C₁₀H₁₀Br₂N₂O₃ (P1̄) by r2SCAN+rVV10 -> energy above hull 294 meV/atom, cohesive energy 4.75 eV/atom, density 2.10 g/cm³